Computed values

Compound & Symmetry & Case & experiment & Theory & Result \\
\hline
greenockite (CdS) & - & (10-10) face, 3.6 Å film & CdS (P63mc): electron affinity = 4.5 eV (approximate value) & r2SCAN+D4 & electron affinity 3.55 eV \\
Heusler MnNi2Ge & Fm-3m & (110) surface, 4.1 Å film & - & DFT (PBE) & E_surf 1.29 J m⁻² \\
Ag2CaIN & P4/mmm, #123 & - & - & SCAN & computed energy band gap 0.24 eV \\
Al2S3 & Cc, #9 & iodine-on-sulfur substitution (site 3 of 3), 1 in 18 & undoped Al2S3 (P61): band gap = 4.1 eV & HSE06 hybrid DFT & computed largest eigenvalue gap in the neighborhood of the Fermi level 2.382 eV; computed highest occupied to lowest unoccupied eigenvalue gap 0.816 eV; total magnetic moment per cell 1 Bohr magnetons; largest local magnetic moment (spin contribution) 0.189 Bohr magnetons \\
WSeTe & - & Bi substituting for W in a sheet, 1 in 12 & - & HSE06 hybrid DFT & total magnetic moment per cell 1 Bohr magnetons; largest local magnetic moment (spin contribution) 0.395 Bohr magnetons \\
CdClCs2F3 & Immm, #71 & - & - & DFT-LDA & electron effective mass 0.50 m_0 \\
AlGa2In3S3Se3 & Cm, #8 & - & - & PBE+D3(BJ) & electron effective mass 0.15 m_0 \\
Cd10Se8TeS & C222 & - & - & Stillinger-Weber (force field) & vt (polycrystal) 2.318 km/s; Debye temperature from elastic constants 252.6 K \\
Si5GeN8 & R-3m & - & - & DFT (PBEsol) & volume 8.6 Å^3/atom \\
Ge2NiPd(100) slab & Pmn21, #31 & 7.1 Å film & - & DFT (PBE) & E_surf 1.18 J m⁻² \\
Al6GaN7 & R3m, #160 & - & - & MACE-MPA-0 (machine-learned potential) & E_form -1.32 eV atom⁻¹ \\
TlYS2 & R-3m & neutral S vacancy, 28-atom cell, from the pure elements & - & PET-MAD-S 1.6 (machine-learned potential) & energy of formation 4.68 eV \\
N4Nb3Ta & Imm2, #44 & - & - & DFT (PBEsol) & bulk modulus B0 347 GPa \\
KO3Pd2 & R-3m, #166 & barium-on-potassium substitution, 1 in 8 & - & r2SCAN+rVV10 & total magnetic moment per cell 1 Bohr magnetons; largest local magnetic moment (spin contribution) 0.501 Bohr magnetons \\
Ge3Si(11-20) slab & P3m1, #156 & 10.0 Å film, hydrogen-capped & - & HSE06 hybrid DFT & IP 4.95 eV \\
boehmite (AlHO2) & Cmc21, #36 & under +0.8% of biaxial strain in the (010) plane & - & PBEsol+D3(BJ) & computed largest eigenvalue gap in the neighborhood of the Fermi level 5.250 eV; computed highest occupied to lowest unoccupied eigenvalue gap 5.250 eV \\